First-principles data

Formula	Case	Functional	Remark	Result
Ti–N bond cleavage in Ti(OH)₃-NH₂ (a cluster model of an oxidized titanium nitride surface) by H₃PO₄ in aqueous solution	explicit solvation by 3 further H2O, 1 mol dm⁻³ etchant, mechanism in which the metal first coordinates the new ligand	ωB97M-V/SMD//B3LYP-D4	this method missed its lab check; the metal has fewer neighbors than in many solids, so may react far more easily than its film; the metal may hold too few waters; ωB97M-V's barriers on metals are below measured ones	Δ‡G at 25 °C (greatest increase from the reactants or any preceding local minimum) 38.9 kJ mol⁻¹; log10(k_Eyring/s⁻¹) per bond at 25 °C with 1 mol/L etchant 6.0
Si–O scission (cluster: Si(CH₃)(OH)₂-OH, model for: low-k OSG, etchant: aq. HF₂⁻)	3 additional explicit water molecules, 1 M etchant, associative pathway, not the lowest path found	PBE0-D3(BJ)/SMD//B3LYP-D4	this method missed its lab check	Δ‡G at 25 °C (greatest increase from the reactants or any preceding local minimum) 70.4 kJ mol⁻¹
the aqueous cleavage of the Si-O bond of Si(CH2Cl)(OH)2-OSiH3 (a cluster model of a low-k film or a silane's monolayer) by water (helped by H3PO4)	3 further explicit waters, etchant at 1 mol/L, an alternative to the lowest path found, associative path	PBE0-D3(BJ)/SMD//B3LYP-D4	this method missed its lab check	Δ‡G at 25 °C (greatest increase from the reactants or any preceding local minimum) 92.6 kJ mol⁻¹
Si–O bond cleavage in SiF₃-OSi(OH)F₂ (a cluster model of SiO₂) by HF₂⁻ in aqueous solution	3 additional explicit water molecules, 1 M etchant, associative pathway, not the lowest path found	LC-ωPBE-D3(BJ)/SMD//B3LYP-D4	this method missed its lab check; rough, as a constrained structure stands in for a saddle	Δ‡G at 25 °C (greatest increase from the reactants or any preceding local minimum) 33.2 kJ mol⁻¹
aqueous cleavage of the Si-O bond of Si(OH)-O at a corner of the prism Si6O9, on the edge between its two triangles, whose other corners bear H (a cluster model of SiO2) by F⁻	3 extra explicit H2O, [etchant] = 1 M, associative pathway	LC-ωPBE-D3(BJ)/SMD//B3LYP-D4	this method missed its lab check	Δ‡G at 25 °C (greatest increase from the reactants or any preceding local minimum) 71.7 kJ mol⁻¹; log10(k_Eyring/s⁻¹) per bond at 25 °C with 1 mol/L etchant 0.2
the aqueous cleavage of the B-O bond of B(OH)F-OSi(OH)3 (a cluster model of borosilicate glass) by water	3 further explicit waters, in pure water, associative path	ωB97M-V/C-PCM//B3LYP-D4	this method missed its lab check	Δ‡G at 25 °C (greatest increase from the reactants or any preceding local minimum) 30.1 kJ mol⁻¹; per-bond log10 TST rate (rate in s⁻¹) in water alone at T = 25 °C 7.5
HF₂⁻-induced splitting of the Si–N bond of the water-solvated silicon nitride cluster SiF₃-NHSiH₃	3 extra explicit H2O, [etchant] = 1 M, associative pathway	ωB97M-V/C-PCM//B3LYP-D4	this method missed its lab check; ωB97M-V's Si-N barriers are far below those from measured etch rates	ΔG‡(25 °C, largest rise from reactants or any earlier minimum, incl. off-path) 30.1 kJ mol⁻¹; log10(k_Eyring/s⁻¹) per bond at 25 °C with 1 mol/L etchant 7.5
aqueous cleavage of the Si-O bond of Si(OH)2-O in the ring Si(OH)2O(Si(OH)2O) (a cluster model of strained SiO2) by water (helped by H3PO4)	3 extra explicit H2O, [etchant] = 1 M, associative pathway	ωB97M-V/C-PCM//B3LYP-D4	this method missed its lab check	Δ‡G at 25 °C (greatest increase from the reactants or any preceding local minimum) 37.2 kJ mol⁻¹; log10(k_Eyring/s⁻¹) per bond at 25 °C with 1 mol/L etchant 6.3
NH₄⁺-assisted cleavage by F⁻ of the Si–O bond in a Si(OSiH₃)₂(OH)-OSiH₃ cluster representing SiO₂ in water	explicit solvation by 3 extra waters, 1 molar etchant in preassociated form, associative channel	ωB97M-V/SMD//B3LYP-D4	this method missed its lab check	Δ‡G at 25 °C (greatest increase from the reactants or any preceding local minimum) 70.2 kJ mol⁻¹; log10 of the pseudo-first-order Eyring rate constant per bond in s⁻¹ at 25 °C and 1 mol/L preassociated etchant 0.5
the aqueous cleavage of the Si-O bond of SiF3-OSi(OH)3 (a cluster model of SiO2) by HF	3 further explicit waters, etchant at 1 mol/L, associative path	DLPNO-CCSD(T)/CBS//B3LYP-D4 plus ωB97M-V/SMD solvation	this method missed its lab check	Δ‡G at 25 °C (greatest increase from the reactants or any preceding local minimum) 35.8 kJ mol⁻¹; log10(k_Eyring/s⁻¹) per bond at 25 °C with 1 mol/L etchant 6.5
Si(OH)₃-SiH₃ + HF₂⁻ + NH₄⁺ (aqueous Si–Si cleavage, Si cluster model)	explicit solvation by 3 extra waters, 1 molar etchant in preassociated form, associative channel	PBE0-D3(BJ)/SMD//B3LYP-D4	this method missed its lab check	Δ‡G at 25 °C (greatest increase from the reactants or any preceding local minimum) 81.7 kJ mol⁻¹; log10 of the pseudo-first-order Eyring rate constant per bond in s⁻¹ at 25 °C and 1 mol/L preassociated etchant -1.5
Si–O bond cleavage in Si(OH)F₂-OSiH₃ (a cluster model of SiO₂) by H₂SO₄ in aqueous solution	explicit solvation by 3 extra waters, 1 molar etchant in preassociated form, associative channel	ωB97M-V/SMD//B3LYP-D4	this method missed its lab check	Δ‡G at 25 °C (greatest increase from the reactants or any preceding local minimum) 69.5 kJ mol⁻¹; log10 of the pseudo-first-order Eyring rate constant per bond in s⁻¹ at 25 °C and 1 mol/L preassociated etchant 0.6
aqueous cleavage of the Si-O bond of SiF2-O in the ring SiF2O(SiH2O)3 (a cluster model of SiO2) by HF	3 additional explicit water molecules, 1 M etchant, associative pathway, not the lowest path found	PBE0-D3(BJ)/SMD//B3LYP-D4	this method missed its lab check	Δ‡G at 25 °C (greatest increase from the reactants or any preceding local minimum) 49.0 kJ mol⁻¹
Si–H scission in Si native oxide by HF(aq) (cluster model: Si(OSiH₃)(SiH₃)₂-H)	3 extra explicit H2O, [etchant] = 1 M, associative pathway	ωB97M-V/C-PCM//B3LYP-D4	this method missed its lab check	Δ‡G at 25 °C (greatest increase from the reactants or any preceding local minimum) 81.7 kJ mol⁻¹; log10(k_Eyring/s⁻¹) per bond at 25 °C with 1 mol/L etchant -1.5
H₃O⁺-assisted Si–O bond scission by HF in the aluminum silicate cluster Si(OH)₃-OAl(OH)₂(H₂O) in water	explicit solvation by 3 extra waters, 1 molar etchant in preassociated form, associative channel	LC-ωPBE-D3(BJ)/SMD//B3LYP-D4	this method missed its lab check; the metal has fewer neighbors than in many solids, so may react far more easily than its film; the metal may hold too few waters; forms with a further bridge, which can be much lower, were left out	Δ‡G at 25 °C (greatest increase from the reactants or any preceding local minimum) 58.5 kJ mol⁻¹; log10 of the pseudo-first-order Eyring rate constant per bond in s⁻¹ at 25 °C and 1 mol/L preassociated etchant 2.5
silicon nitride wet-etch step in which H2O cleaves the Si-N bond of the model cluster Si(NH₂)₃-NHSi(OH)₃ in aqueous solution	associative mechanism, in pure water, 3 extra water molecules treated explicitly	ωB97M-V/SMD//B3LYP-D4	this method missed its lab check; probably overstates the barrier, as another protonated group would leave first; ωB97M-V's Si-N barriers are far below those from measured etch rates	ΔG‡(25 °C, largest rise from reactants or any earlier minimum, incl. off-path) 65.6 kJ mol⁻¹; per-bond log10 TST rate (rate in s⁻¹) in water alone at T = 25 °C 1.3
the aqueous cleavage of the Ge-Ge bond of GeH(GeH3)F-GeH3 (a cluster model of germanium) by HF2⁻	3 further explicit waters, etchant at 1 mol/L, associative path	r²SCAN-D4/SMD//B3LYP-D4	this method missed its lab check; ωB97M-V's barriers for Ge and SiGe are far above those from measured etch rates	Δ‡G at 25 °C (greatest increase from the reactants or any preceding local minimum) 132.2 kJ mol⁻¹; log10(k_Eyring/s⁻¹) per bond at 25 °C with 1 mol/L etchant -10.4
aqueous cleavage of the Si-Si bond of Si(SiH3)(PH2)(OH)-SiH3 (a cluster model of silicon with phosphorus) by F⁻	3 extra explicit H2O, [etchant] = 1 M, associative pathway	ωB97M-V/SMD//B3LYP-D4	this method missed its lab check	Δ‡G at 25 °C (greatest increase from the reactants or any preceding local minimum) 65.3 kJ mol⁻¹; log10(k_Eyring/s⁻¹) per bond at 25 °C with 1 mol/L etchant 1.3; log_10 of the second-order transition-state theory rate constant per bond in M⁻¹ s⁻¹ (25 °C, dilute limit) 1.3
cleavage of the Si–Si bond in the Si cluster model Si(SiH₃)₂(OH)-SiH₃ by aqueous F⁻	3 additional explicit water molecules, 1 M etchant, associative pathway, not the lowest path found	ωB97M-V/C-PCM//B3LYP-D4	this method missed its lab check; rough, as a constrained structure stands in for a saddle	Δ‡G at 25 °C (greatest increase from the reactants or any preceding local minimum) 65.8 kJ mol⁻¹
HF₂⁻-induced splitting of the Si–N bond of the water-solvated silicon nitride cluster Si(NH₂)₂(OH)-NH₂	3 additional explicit water molecules, 1 M etchant, associative pathway, not the lowest path found	PBE0-D3(BJ)/SMD//B3LYP-D4	this method missed its lab check; ωB97M-V's Si-N barriers are far below those from measured etch rates	Δ‡G at 25 °C (greatest increase from the reactants or any preceding local minimum) 35.6 kJ mol⁻¹
the aqueous oxidation of the Si-Si bond of SiH2(OH)-SiH2BH3⁻ (a cluster model of boron-doped silicon) by HO2⁻	3 further explicit waters, etchant at 1 mol/L, multistep oxidation	DLPNO-CCSD(T)/CBS//B3LYP-D4 plus ωB97M-V/SMD solvation	this method missed its lab check; continuum solvation is poor at so high a charge	Δ‡G at 25 °C (greatest increase from the reactants or any preceding local minimum) 41.4 kJ mol⁻¹; log10(k_Eyring/s⁻¹) per bond at 25 °C with 1 mol/L etchant 5.5
hydrolytic cleavage of the tin–oxygen bond of the SnO₂ model compound Sn(OH)₃-OSn(OH)₃ by H2O in an aqueous medium	hydrolysis in pure water, 2 additional explicit water molecules	LC-ωPBE-D3(BJ)/SMD//B3LYP-D4	this method missed its lab check; rough, as its top isn't a saddle; the metal has fewer neighbors than in many solids, so may react far more easily than its film; the metal may hold too few waters; ωB97M-V's barriers on metals are below measured ones; forms with a further bridge, which can be much lower, were left out	Δ‡G at 25 °C (greatest increase from the reactants or any preceding local minimum) 40.8 kJ mol⁻¹; per-bond log10 TST rate (rate in s⁻¹) in water alone at T = 25 °C 5.6
the aqueous cleavage of the Si-O bond of Si(CH(CH3)2)(OH)2-OSiH3 (a cluster model of a low-k film or a silane's monolayer) by HF with H3O⁺	3 further explicit waters, etchant at 1 mol/L, its parts already together, associative path	LC-ωPBE-D3(BJ)/SMD//B3LYP-D4	this method missed its lab check	Δ‡G at 25 °C (greatest increase from the reactants or any preceding local minimum) 72.4 kJ mol⁻¹; log10 of the pseudo-first-order Eyring rate constant per bond in s⁻¹ at 25 °C and 1 mol/L preassociated etchant 0.1
cleavage of the Si–Si bond in the Si cluster model SiH₂(SiH₃)-SiH₃ by aqueous F⁻	1 further explicit water, etchant at 1 mol/L, associative path	LC-ωPBE-D3(BJ)/SMD//B3LYP-D4	this method missed its lab check; rough, as its top isn't a saddle; with so few waters the separated reactants lie too high, so the etchant seems too reactive	Δ‡G at 25 °C (greatest increase from the reactants or any preceding local minimum) 83.5 kJ mol⁻¹; log10(k_Eyring/s⁻¹) per bond at 25 °C with 1 mol/L etchant -1.8
aqueous cleavage of the In-O bond of [In(OH)3-OSi(OH)3]⁻ (a cluster model of a silicate of In) by H2O2 (keeping its O-O bond)	explicit solvation by 3 further H2O, 1 mol dm⁻³ etchant, mechanism in which the metal first coordinates the new ligand	ωB97M-V/C-PCM//B3LYP-D4	this method missed its lab check; the metal has fewer neighbors than in many solids, so may react far more easily than its film; the metal may hold too few waters; ωB97M-V's barriers on metals are below measured ones; forms with a further bridge, which can be much lower, were left out	Δ‡G at 25 °C (greatest increase from the reactants or any preceding local minimum) 39.1 kJ mol⁻¹; log10(k_Eyring/s⁻¹) per bond at 25 °C with 1 mol/L etchant 6.0
aqueous cleavage of the Si-O bond of Si(OH)2F-OSi(OH)3 (a cluster model of SiO2) by water (helped by acetic acid)	3 additional explicit water molecules, 1 M etchant, associative pathway, not the lowest path found	ωB97M-V/C-PCM//B3LYP-D4	this method missed its lab check	Δ‡G at 25 °C (greatest increase from the reactants or any preceding local minimum) 71.9 kJ mol⁻¹
Si–O bond cleavage in Si(OH)₂F-OSi(OH)₃ (a cluster model of SiO₂) by OH⁻ in aqueous solution	no further explicit waters, etchant at 1 mol/L, associative path	ωB97M-V/C-PCM//B3LYP-D4	this method missed its lab check; with so few waters the separated reactants lie too high, so the etchant seems too reactive	Δ‡G at 25 °C (greatest increase from the reactants or any preceding local minimum) 37.1 kJ mol⁻¹; log10(k_Eyring/s⁻¹) per bond at 25 °C with 1 mol/L etchant 6.3
aqueous-phase Si–H bond scission by H2O with NH₃ assistance in the Si model cluster Si(SiH₃)₃-H	3 extra explicit H2O, [etchant] = 1 M, associative pathway	PBE0-D3(BJ)/SMD//B3LYP-D4	this method missed its lab check	Δ‡G at 25 °C (greatest increase from the reactants or any preceding local minimum) 95.5 kJ mol⁻¹; log10(k_Eyring/s⁻¹) per bond at 25 °C with 1 mol/L etchant -3.9
hydrolytic Si–N scission mediated by aqueous H₃PO₄ in a Si(NH₂)F₂-N(SiH₃)₂ cluster representing silicon nitride	3 additional explicit water molecules, 1 M etchant, associative pathway, not the lowest path found	LC-ωPBE-D3(BJ)/SMD//B3LYP-D4	this method missed its lab check; ωB97M-V's Si-N barriers are far below those from measured etch rates	Δ‡G at 25 °C (greatest increase from the reactants or any preceding local minimum) 71.3 kJ mol⁻¹
the aqueous cleavage of the Si-Cl bond of SiCl2(OH)-Cl by OH⁻	3 further explicit waters, etchant at 1 mol/L, an alternative to the lowest path found, direct path with no adduct	ωB97M-V/C-PCM//B3LYP-D4	this method missed its lab check	Δ‡G at 25 °C (greatest increase from the reactants or any preceding local minimum) 61.1 kJ mol⁻¹
the aqueous cleavage of the Si-H bond of Si(SiH3)3-H (a cluster model of silicon) by F⁻ with NH4⁺	3 further explicit waters, etchant at 1 mol/L, its parts already together, associative path	ωB97M-V/SMD//B3LYP-D4	this method missed its lab check	Δ‡G at 25 °C (greatest increase from the reactants or any preceding local minimum) 100.5 kJ mol⁻¹; log10 of the pseudo-first-order Eyring rate constant per bond in s⁻¹ at 25 °C and 1 mol/L preassociated etchant -4.8
Si–N bond cleavage in Si(CH₃)₃-NHSiH₃ (a cluster model of SiCN) by H₃PO₄ in aqueous solution	reactants plus 3 explicit H2O, etchant conc. 1 M, direct non-adduct route	ωB97M-V/C-PCM//B3LYP-D4	this method missed its lab check; ωB97M-V's Si-N barriers are far below those from measured etch rates	Δ‡G at 25 °C (greatest increase from the reactants or any preceding local minimum) 60.9 kJ mol⁻¹; log10(k_Eyring/s⁻¹) per bond at 25 °C with 1 mol/L etchant 2.1